[r2SCAN meta-GGA] Ti2GaN (space group P63/mmc): percent change of axes for 1 percent of volume (a) = 0.33, percent change of axes for 1 percent of volume (c) = 0.34
[r2SCAN+rVV10 and r2SCAN] Ba₂SrB₂S₆ (space group #12): strongest infrared line = 840 cm-1, strongest infrared line's intensity = 2112 km/mol, total infrared intensity = 5562 km/mol, highest polar longitudinal frequency = 888 cm-1
[r2SCAN meta-GGA] Zn₃GeTe₂F₆ (space group #5): elastic constant (C46) = -0.2 GPa
[r2SCAN meta-GGA] AgSn₄(PO₄)₆ (space group #2): vibrational free energy (50 K) = 91 meV/atom, vibrational free energy (100 K) = 89 meV/atom, vibrational free energy (200 K) = 81 meV/atom, vibrational free energy (298 K) = 66 meV/atom, vibrational free energy (600 K) = -10 meV/atom, vibrational free energy (1000 K) = -163 meV/atom
[r2SCAN meta-GGA] glauberite Na₂Ca(SO₄)₂: rms displacement at 298 K (S, a) = 0.095 Å, rms displacement at 298 K (S, b) = 0.086 Å, rms displacement at 298 K (S, c) = 0.095 Å, rms displacement at 298 K (O, a) = 0.128 Å, rms displacement at 298 K (O, b) = 0.116 Å, rms displacement at 298 K (O, c) = 0.129 Å
[r2SCAN meta-GGA] Cu2(AsO4)Cl (space group P21/m), at 300 K: lattice thermal conductivity (a) = 2.1 W/(m K), lattice thermal conductivity (b) = 3.1 W/(m K), lattice thermal conductivity (c) = 4.1 W/(m K)
[r2SCAN meta-GGA] monoclinic Cu2GeS3 (space group Cc), at 300 K: frequency below which heat is carried (50%) = 37 cm-1, frequency below which heat is carried (90%) = 64 cm-1
[HSE06 with spin–orbit coupling] Ti₃SnO₈ (space group #71), n-type conduction: Seebeck coefficient at 900 K (doping 1e+18 per cm³) = -737 μV/K, Seebeck coefficient at 900 K (doping 1e+19 per cm³) = -539 μV/K, Seebeck coefficient at 900 K (doping 1e+20 per cm³) = -345 μV/K, Seebeck coefficient at 900 K (doping 1e+21 per cm³) = -174 μV/K